First-principles data

Q: What does DFT-PBEsol give for the point defect Al$_{\mathrm{Fe}}$ in FeSO$_4$ [Pnma] (1 out of 8)?
A: The net μ$_{spin}$ per cell is 27 μ_B and the largest on-site spin moment is 3.397 μ_B.

Q: What does DFT-r2SCAN give for the neutral point defect V$_{\mathrm{Cd}}$ (site 1 of 2) in Zn$_5$Cd$_2$MgO$_8$ [Pm] (simulation box of 32 atoms)?
A: The net μ$_{spin}$ per cell is 1.942 μ_B and the largest on-site spin moment is 0.496 μ_B.

Q: What does HLE16 give for the neutral point defect B$_{\mathrm{i}}$ in RaB$_2$SnO$_6$ [R$\bar{3}$] (simulation box of 40 atoms)?
A: The net μ$_{spin}$ per cell is 1 μ_B and the largest on-site spin moment is 0.467 μ_B.

Task: estimate the DFT-PBEsol result for the point defect Sn$_{\mathrm{Mn}}$ in namansilite (MnNaSi$_2$O$_6$) (1 out of 4) (remark: doubtful: the cell isn't fully relaxed).
Answer: net μ$_{spin}$ per cell 13 μ_B and largest on-site spin moment 3.845 μ_B

Q: What does DFT-r2SCAN give for the neutral point defect v$_{\mathrm{O}}$ (next to 4 Mg and 2 V) in VMg$_3$O$_4$ [P2/c] (simulation box of 32 atoms)?
A: The net μ$_{spin}$ per cell is 0.000 μ_B and the largest on-site spin moment is 2.301 μ_B.

Q: What does DFT-r2SCAN give for the point defect Zr$_{\mathrm{Ti}}$ in TiCr$_2$NiO$_6$ [R3] (1 out of 4)?
A: The net μ$_{spin}$ per cell is 16 μ_B and the largest on-site spin moment is 2.585 μ_B.

Task: estimate the DFT (LDA) result for the neutral point defect V$_{\mathrm{Mn}}$ in MnCs$_2$Se$_2$ [Ibam] (simulation box of 30 atoms) (remark: not the ground state).
Answer: net μ$_{spin}$ per cell 23 μ_B and largest on-site spin moment 4.592 μ_B

Task: estimate the DFT-PBEsol result for S substituting for F in SrCrF4 [I4/mcm] (1 in 16).
Answer: net μ$_{spin}$ per cell 15 μ_B and largest on-site spin moment 3.145 μ_B